* Si dangling bond (backed by three O) with P in place of the Si near the interface of nitrided SiO2 on Si(001), depth in a-SiO2 = 5.9 Å, relative to interface 1: r2SCAN (remark: one site in one model; shallow levels aren't counted) stable charge state throughout the Si band gap 0.00 e